First-principles data

niobium trialuminide [I4/mmm], D022 structure, under a constant hydrostatic pressure of 8 GPa, in tension along [001], other stresses relaxed, stress and strain counted from the hydrostatic state by DFT (r2SCAN) → lateral strain in the [100] direction at 1% elongation -0.2 %, lateral strain in the [100] direction at 2.5% elongation -0.4 %, lateral strain in the [100] direction at 5% elongation -0.7 %, lateral strain in the [100] direction at 7.5% elongation -0.9 %, lateral strain in the [100] direction at 10% elongation -1.1 %, lateral strain in the [100] direction at 12.5% elongation -1.3 %
silicon dioxide [P3₁21], α-quartz structure, in tension along [2-1-10], other stresses relaxed by DFT (r2SCAN) (remark: past the first instability in r2SCAN) → lateral strain in the [011̄0] direction at 27.5% elongation -0.8 %
ZnS [F-43m], in tension along [100], other stresses relaxed by DFT (r2SCAN) → lateral strain ε_lat normal to the plane containing the load axis and [010] at 1% longitudinal tensile strain -0.4 %, lateral strain ε_lat normal to the plane containing the load axis and [010] at 2.5% longitudinal tensile strain -0.9 %, lateral strain ε_lat normal to the plane containing the load axis and [010] at 5% longitudinal tensile strain -1.8 %, lateral strain ε_lat normal to the plane containing the load axis and [010] at 7.5% longitudinal tensile strain -2.6 %, lateral strain ε_lat normal to the plane containing the load axis and [010] at 10% longitudinal tensile strain -3.3 %, lateral strain ε_lat normal to the plane containing the load axis and [010] at 12.5% longitudinal tensile strain -4.0 %
silicon [Fd3̄m], ordered Te-for-Si substitution (1 per 16 Si sites), neutral Si15Te cell of symmetry R3m, in tension along [111], other stresses relaxed by DFT (r2SCAN) (remark: the cell distorts with no load, and only one orientation of that was followed; a metastable form, as the cell has a lower one with no load) → lateral strain in the [11̄0] direction at 15% elongation -1.9 %, lateral strain in the [11̄0] direction at 16.2% elongation -1.9 %, lateral strain in the [11̄0] direction at 16.9% elongation -1.9 %, lateral strain in the [11̄0] direction at 17.2% elongation -1.9 %, lateral strain in the [11̄0] direction at 17.5% elongation -1.8 %
indium(III) phosphide [F4̄3m], ordered N-for-P substitution (1 per 8 P sites), neutral In8P7N cell of symmetry F-43m, in tension along [111], other stresses relaxed by DFT (r2SCAN) (remark: past the peak, where the crystal may have given way) → lateral strain in the [11̄0] direction at 10.3% elongation -1.3 %
zinc(II) oxide [P6₃mc], wurtzite structure, in tension along [10-11], other stresses relaxed by DFT (r2SCAN) → lateral strain in the [1̄21̄0] direction at 15% elongation -3.6 %, lateral strain in the [1̄21̄0] direction at 17.5% elongation -3.8 %, lateral strain in the [1̄21̄0] direction at 18.8% elongation -3.7 %, lateral strain in the [1̄21̄0] direction at 20% elongation -3.6 %, lateral strain in the [1̄21̄0] direction at 20.6% elongation -3.5 %
TiO2 [P42/mnm], rutile-type structure, in tension along [100], other stresses relaxed by DFT (r2SCAN) → lateral strain in the [010] direction at 1% elongation -0.6 %
silicon carbide [P6₃mc], 6H polytype, in tension along [0001], other stresses relaxed by DFT (r2SCAN) → lateral strain ε_lat normal to the plane containing the load axis and [21̄1̄0] at 1% longitudinal tensile strain -0.1 %, lateral strain ε_lat normal to the plane containing the load axis and [21̄1̄0] at 2.5% longitudinal tensile strain -0.2 %, lateral strain ε_lat normal to the plane containing the load axis and [21̄1̄0] at 5% longitudinal tensile strain -0.3 %, lateral strain ε_lat normal to the plane containing the load axis and [21̄1̄0] at 7.5% longitudinal tensile strain -0.4 %, lateral strain ε_lat normal to the plane containing the load axis and [21̄1̄0] at 10% longitudinal tensile strain -0.4 %, lateral strain ε_lat normal to the plane containing the load axis and [21̄1̄0] at 12.5% longitudinal tensile strain -0.4 %
vanadium monocarbide [Fm3̄m], in tension along [111], other stresses relaxed by DFT (r2SCAN) (remark: run without spin, though a magnetic state lies lower at the highest stress) → lateral strain ε_lat normal to the plane containing the load axis and [11̄0] at 1% longitudinal tensile strain -0.2 %, lateral strain ε_lat normal to the plane containing the load axis and [11̄0] at 2.5% longitudinal tensile strain -0.6 %, lateral strain ε_lat normal to the plane containing the load axis and [11̄0] at 5% longitudinal tensile strain -1.0 %, lateral strain ε_lat normal to the plane containing the load axis and [11̄0] at 7.5% longitudinal tensile strain -1.5 %